DFT results

Q: What does PBE0 give for B1 calcium sulphide?
A: The ε(0) is 11.
Measurements on it find a static permittivity of 9.3.